Task: estimate the PBEsol result for orthorhombic intermetallic Sc₂Co₂Zn(1 0 0) surface (space group Immm) (7.9 Å thick).
Answer: density of states N(E) averaged over approximately E_F ± 0.2 eV 0.816 states/eV per atom

Q: What does r²SCAN+SOC give for the Au(Ag) defect in trigonal intermetallic NiAgCu₂In₂ (space group P3m1) (on 1 of 6 sublattice sites)?
A: The energy of substitution is -0.40 eV.

Task: estimate the r²SCAN result for the (001) surface of IrCo8 (space group I4/mmm) (5.3 Å film).
Answer: total magnetic moment per atom 1.84 μ_B/atom

Task: estimate the PET-OMat-S (machine-learned potential) result for hexagonal CaPtGe (calcium platinum germanide) (space group P-62m).
Answer: bulk modulus B 85 GPa

Q: What does WC give for the (1 0 0) face of orthorhombic potassium hydrogen sulfide (KHS) (space group Cmcm) (4.6 Å thick)?
A: The E_vac − E_VBM is 4.82 eV.

Task: estimate the PET-OMat-S (machine-learned potential) result for cubic Ag₄MoWO₈ (silver molybdenum tungsten oxide) (space group F-43m).
Answer: mean atomic volume 15.2 Å³/atom

Q: What does r²SCAN give for orthorhombic B₂NP(1 1 0) surface (space group Pmc2₁) (12.5 Å thick)?
A: The surface energy is 0.43 J m⁻².

Q: What does vdW-DF3-opt1 give for the (1 0 0) face of tetragonal In₂Ga₂AlAs₅ (indium gallium aluminum arsenide) (space group I-4m2) (8.2 Å thick)?
A: The EA is 4.19 eV.

Q: What does PBEsol give for rhombohedral intermetallic Ag₅Al₂(10-11) surface (space group R-3m) (5.0 Å thick) (remark: doubtful: the cells may differ in a second way, such as a distortion that only some of them made, so their differences needn't come from the stated change)?
A: The surface energy is 1.06 J m⁻².

Task: estimate the PBEsol result for triclinic intermetallic V₂Mo₁₃ (space group P-1).
Answer: mean atomic volume 15.0 Å³/atom

Q: What does r²SCAN give for the (11-20) face of trigonal BaTaRhO₆ (barium tantalum rhodium oxide) (space group P312) (7.9 Å thick)?
A: The largest atomic spin magnetic moment is 0.367 Bohr magnetons.

Task: estimate the PBEsol result for the Ge(Bi) defect in rhombohedral Bi₆TeO₁₂ (space group R-3) (16.7% Ge doping).
Answer: net spin magnetization integrated over the cell 1 Bohr magnetons and largest atomic spin magnetic moment 0.160 Bohr magnetons

Q: What does HISS give for the (10-10) surface of LaAg3Sb2 (space group P-3m1) (4.0 Å film) (remark: doubtful: it includes the strain energy of another functional's geometry)?
A: The surface energy is 0.89 J m⁻².

Q: What does HSE06 give for the (1 0 0) face of tetragonal LaNiCuSi₂ (lanthanum nickel copper silicide) (space group I-4m2) (6.1 Å thick)?
A: The density of states N(E) averaged over approximately E_F ± 0.2 eV is 0.472 states/eV per atom.

Q: What does HSE06 give for the S(Se) defect in tetragonal La₅CSe₄ (space group I4) (on 1 of 12 sublattice sites)?
A: The energy of substitution is -0.29 eV.

Task: estimate the SevenNet-0 (machine-learned potential) result for cubic NbCoGe (niobium cobalt germanide) (space group F-43m).
Answer: lowest zone-centre optic mode frequency (negative when imaginary) 148.8 cm-1

Q: What does SevenNet-l3i5 (machine-learned potential) give for the neutral Ti(V) defect (site 1 of 2) in tetragonal TiV₅Sb₂ (titanium vanadium antimonide) (space group P-4m2) (32 atoms per supercell, pure elements as reference)?
A: The energy of formation is -0.08 eV.

Task: estimate the r²SCAN result for the Hg(Al) defect in chalcopyrite silver aluminum telluride (on 1 of 8 sublattice sites).
Answer: energy of substitution 1.67 eV

Task: estimate the vdW-DF2 result for tetragonal intermetallic CoNi₃(1 1 0) surface (space group P4/mmm) (3.5 Å thick).
Answer: total magnetic moment per atom 0.97 μ_B/atom

Task: estimate the N12-SX result for tetragonal Li₂VF₆ (lithium vanadium fluoride) (space group P4₂/mnm) (remark: doubtful).
Answer: calculated width of the largest electronic gap close to E_F 3.445 eV

Task: estimate the LDA result for an ultrathin sheet of hexagonal Ni₂SnTe₂ (nickel tin telluride) (space group P6₃/mmc) (1-layer slab).
Answer: calculated E_gap 0.00 eV

Q: What does MACE-MPA-0 (machine-learned potential) give for the neutral v(Zn) defect (site 6 of 6) in monoclinic Zn₆S₂SeTe₃ (space group Cm) (36 atoms per supercell, pure elements as reference)?
A: The energy of formation is 1.71 eV.

Task: estimate the WC result for a neutral Cd vacancy (site 2 of 5) in Cd5Hg2Se7 (space group P1) (28-atom cell, from the pure elements) (remark: doubtful: it includes the strain energy of another functional's geometry).
Answer: energy of formation 3.17 eV

Q: What does r²SCAN give for Pd substituting for Sn in stannite Cu2CdSnSe4 (space group I-42m) (1 in 4)?
A: The lattice parameter along the a axis is 5.842 Å, the c is 11.30 Å, the average of the 4 shortest interatomic distances from the doping site is 2.456 Å and the relative change in volume per atom is -1.848 %.

Q: What does GAM give for tetragonal intermetallic RuPt₈(1 1 0) surface (space group I4/mmm) (17.6 Å thick)?
A: The calculated E_gap is 0.00 eV.

Q: What does PBEsol give for tetragonal RhCoYB₂C (space group I-4m2)?
A: The calculated E_gap is 0.00 eV.

Task: estimate the r²SCAN result for the Nb(Ga) defect in chalcopyrite silver thiogallate (on 1 of 8 sublattice sites).
Answer: energy of substitution 0.62 eV

Task: estimate the r²SCAN+SOC result for the Sb(As) defect (site 6 of 8) in monoclinic Al₃InB₄As₈ (space group Cm) (on 1 of 24 sublattice sites) (remark: doubtful: it includes the strain energy of another functional's geometry).
Answer: energy of substitution 0.19 eV

Q: What does r²SCAN+SOC give for tetragonal intermetallic Ca₃MgIn₁₂ (space group P4/mmm) (remark: doubtful)?
A: The density of states N(E) averaged over approximately E_F ± 0.4 eV is 0.449 states/eV per atom.

Q: What does MS-B86bl give for the (110) surface of Ru2AlSi (space group P4/mmm) (6.2 Å film) (remark: doubtful)?
A: The density of states N(E) averaged over approximately E_F ± 0.2 eV is 0.612 states/eV per atom.

Task: estimate the r²SCAN result for the Fe(Pd) defect in cubic intermetallic YPdZn₄ (space group F-43m) (on 1 of 4 sublattice sites).
Answer: lattice parameter along the a axis 7.272 Å, average of the 16 shortest interatomic distances from the doping site 3.012 Å and relative change in volume per atom -0.824 %

Q: What does PBEsol give for the neutral Sᵢ defect in monoclinic La₆As₂SeS₃ (space group C2/m) (36-atom host supercell)?
A: The density of states N(E) averaged over approximately E_F ± 0.4 eV is 0.396 states/eV per atom.